a-SiO2 (4.1 OH/nm²), band of the C-C stretch of CH3 bonded to C (mixed with the C-C stretch of CH2 bonded to C and Si; one mode per cell) at the reacting site after the step O-H* + Si(nPr)(OMe)3 → O-Si(nPr)(OMe)2* + MeOH, cell area 1.5 nm² by DFT (PBEsol) (remark: one small patch, and a learned potential made the glass; another conformer than in r2SCAN+rVV10; the product may have lower forms) -> mean bond distance of the stretching bonds 1.521 Å
Si(100)-(2×1), with one H on each dimer atom, band of the Si-C stretch of CH2 bonded to C and Si (one mode per cell) at the reacting site after the step Si-H* + Si(nPr)Cl3 → Si-Si(nPr)Cl2* + HCl, 1.2 nm² cell by rev-vdW-DF2 (remark: the product may have lower forms) -> mean bond distance of the stretching bonds 1.873 Å